Within r2SCAN+rVV10, initially bare MgO(100), after replacing 8.5 O per nm² by 2 F each (1.41 nm² cell) (remark: a rebuilt layer, which a real surface needn't reach; from a provisional projection) is found to have a mean F-Mg ICOHP (added F bonded to 4 Mg) of -1.02 eV and a mean F-Mg bond order ICOBI (added F bonded to 4 Mg) of 0.08.